First-principles data

crystal & case & functional & remark & vacuum level of the positively polarized surface relative to the negatively polarized surface [eV] \\
\hline
a free-standing (111) film of 5 cation layers cut from polar orthorhombic (Pca21) HfO2 & polar axis c, with 4 × (O replaced by 2 F) on each face per 45 Å² cell & PBEsol on r²SCAN+rVV10 geometries & not checked against measurements & -0.46 \\
Pca2_1 Hf$_{0.5}$Zr$_{0.5}$O$_2$ (101) slab in vacuum (8 cation layers) & P$_s$ along c, interleaved Hf and Zr atomic layers, double-sided HF adsorption, 1 per side per 37 Å² cell & r²SCAN+rVV10 & not checked against measurements; it may have no barrier to the lower form; sensitive to the arrangement of H; only metastable & -2.21 \\
a free-standing (001) film of 6 cation layers cut from polar orthorhombic (Pca21) ZrO2 & polar axis c, with 1 HCl taken up on each face per 27 Å² cell, faces named by its polarization as cut & HSE06 on r²SCAN+rVV10 geometries & not checked against measurements; the film left that phase as it relaxed, and what it became depends on the search; sensitive to the arrangement of H & 0.87 \\
freestanding (0001)-oriented film of wurtzite GaN (P63mc, 6 cation layers thick) & 2×2 lateral cell of 35 Å², positive face decorated with OH⁻ and negative face with H⁺, 1 per face per cell & r²SCAN+rVV10 & not checked against measurements; unsure, as the film's gap is nearly or fully closed in r2SCAN+rVV10; without spin, though a triplet is lower in r2SCAN+rVV10; it may have no barrier to the lower form; sensitive to the arrangement of H; only metastable & -2.32 \\
a free-standing (0001) film of 6 cation layers cut from wurtzite (P63mc) ZnO & 2×2 cell, with 1 × (NH2⁻ added on the positive face and H⁺ added on the negative face) per 36 Å² cell & LDA on r²SCAN+rVV10 geometries & not checked against measurements; unsure, as the film's gap is nearly or fully closed in r2SCAN+rVV10; sensitive to the arrangement of H & -3.36 \\